Calculated properties

wurtzite cadmium selenide [P63mc, no. 186] | DFT (PBE) (remark: without LO-TO splitting) | ω_max(Γ) 173 cm⁻¹
NiI2 (nickel(II) iodide), two-dimensional structure | PET-OMat-S (machine-learned potential) (remark: without LO-TO splitting) | ω_max(Γ) 159 cm⁻¹